Computed values

We ran DFT-r2SCAN on CaLaNi2Si4 (space group Amm2) (at 6 GPa) and found that its mean density of states in a window of roughly ±0.2 eV centred on E_F is 0.386 states/eV per atom. When tetragonal ZrIr₂Zn (space group #123) ((110) plane strained biaxially by -1.5%) is calculated with DFT-r2SCAN, the frequency of the lowest Γ-point optical mode (negative values denote imaginary frequencies) is 129.1 cm⁻¹. When orthorhombic Ca₄OS₃ (space group #31) (shear strain of +2.4% between the [100] and [010] directions) is calculated with DFT-PBEsol, the frequency of the lowest Γ-point optical mode (negative values denote imaginary frequencies) is 41.68 cm⁻¹. We ran DFT-r2SCAN on tetragonal HfNbZnIn (space group #99) and found that its formation energy is -0.14 eV atom⁻¹. We ran DFT-HSE06 on In2Se (space group P-3m1) (-1% biaxial strain in the (11-20) plane) (remark: without LO-TO splitting) and found that its highest optical phonon frequency at Γ is 121 cm⁻¹. When orthorhombic AsF₃ (space group #63) is calculated with PET-OMat-S+D3(BJ) (machine-learned potential), the frequency of the lowest Γ-point optical mode (negative values denote imaginary frequencies) is -253.6 cm⁻¹. When tetragonal Ba₂AlO₃Cl (space group #129) is calculated with DFT-r2SCAN (remark: without LO-TO splitting), the highest optical phonon frequency at Γ is 712 cm⁻¹. We ran PBEsol+DMFT on tetragonal Cu₂SnGaP₄ (space group #82) and found that its maximum dynamically screened moment of a d shell in the paramagnetic state is 0.015 μB, its largest instantaneous d-shell magnetic moment is 0.483 μB and its mass enhancement m*/m is 1.006.